Computed values

| Compound | Symmetry | Method | Magnetic moment [μB/atom] |
|---|---|---|---|
| NHS<sub>2</sub>F<sub>6</sub> | P1 | rev-vdW-DF2 | 0.00 |
| MgB<sub>2</sub>O<sub>4</sub> | P2<sub>1</sub>/c | r²SCAN | 0.00 |
| LuCo<sub>2</sub>Sn | Fm-3m | r²SCAN | 0.00 |
| PbPtBr<sub>6</sub> | R-3 | r²SCAN+rVV10 | 0.00 |
| Ag<sub>2</sub>SrO<sub>2</sub> | I4<sub>1</sub>/amd | r²SCAN+rVV10 | 0.00 |
| cubic CaZrF<sub>6</sub> | Fm-3m | HSE06 | 0.00 |
| NaCaP | P-62m | r²SCANh | 0.00 |
| CsCo<sub>3</sub>Te<sub>3</sub> | P6<sub>3</sub>/m | r²SCAN+rVV10 | 0.00 |
| TiVSn | I4/mmm | r²SCAN | 0.00 |
| CsH2PO4 | P21/m | r²SCAN+rVV10 | 0.00 |
| VW<sub>4</sub>Si<sub>2</sub>B | I4/mcm | r²SCAN | 0.00 |
| AgSbTe<sub>2</sub> | Fd-3m | r²SCAN+rVV10 | 0.00 |
| Ti2SbTe | P-3m1 | r²SCAN | 0.00 |
| Re<sub>3</sub>OsN | P6<sub>3</sub>mc | r²SCAN | 0.00 |
| Na<sub>2</sub>Ca<sub>3</sub>Sb<sub>4</sub> | P-1 | r²SCAN+rVV10 | 0.00 |
| Mn<sub>4</sub>H<sub>9</sub> | R-3m | r²SCAN | 0.00 |
| RbC<sub>4</sub>PO<sub>3</sub> | P1 | r²SCAN+rVV10 | 0.00 |
| Ca4SbAsO | Pnma | r²SCAN+rVV10 | 0.00 |
| PbTcO<sub>3</sub> | R-3c | r²SCAN | 0.00 |
| Cs2OsO4Br2 | R3m | r²SCAN+rVV10 | 0.00 |
| Ti<sub>6</sub>Pt<sub>2</sub>B | P-62m | PBE | 0.00 |
| V<sub>3</sub>Ni<sub>5</sub>B<sub>12</sub> | Pm | r²SCAN | 0.00 |
| TaWS4 | Pm | r²SCAN+rVV10 | 0.00 |
| PbF<sub>3</sub> | R-3m | r²SCAN | 0.00 |